Simulation summary

HISS gives an N vacancy near the interface of SiO2 on Si3N4 (model 2) (0.4 Å into the amorphous SiO2 from interface 2, at a site bonded to 3 Si) (remark: one site in one model; includes a wider rearrangement of the stack; the defect moves or rebonds away from this site; the same calculation in HSE06 missed its lab check) a transition level above valence band of amorphous Si3N4 (+1/-1) of 2.97 eV.